Compound	Space group	Case	Theory	Remark	Formation energy from the elements [eV atom⁻¹]
Sn4N5	C2/m	-	PBEsol	-	0.3
SrPdCu4	P-6m2	-	HSE06	doubtful: it includes the strain energy of another functional's geometry	-0.2
Mo2TiVO8	Cmmm	-	HSE06	not the ground state	-2.4
Fe2Co9Cu	P4/mmm	-	PET-OMat-S (machine-learned potential)	-	0.1
La4GePTe2	Imma	Imma ordering, 46% unlike pairs	SOGGA	doubtful: it includes the strain energy of another functional's geometry	-1.4
Ti8Ni	I4/mmm	-	HSE06	doubtful: it includes the strain energy of another functional's geometry	0.1
FeSi2C6P6	P-31m	-	rVV10	-	1.0
BaSb2Nb2O9	I4/mmm	-	MACE-MPA-0+D3(BJ) (machine-learned potential)	-	-2.3
HfTiSi2C4	P3m1	-	HSE06	doubtful: it includes the strain energy of another functional's geometry	-0.2
C26H16S2	P21/c	-	MS0	doubtful: it includes the strain energy of another functional's geometry	0.0
Sc3Au2In	P4/mmm	-	r²SCAN	-	-0.8
CaAuP	P63/mmc	-	r²SCAN	-	-1.0
MnFe4Al3	P4/mmm	-	r²SCAN	doubtful: it relaxed to a cell whose proportions differ from the given one's by over 8%	-0.1
Ge2Bi2S5	Cm	-	r²SCAN	-	-0.3
Pd4NiAgSn2	P4/nmm	-	r²SCAN	-	-0.3
Ba4CuNiF12	C2/m	-	r²SCAN	-	-3.5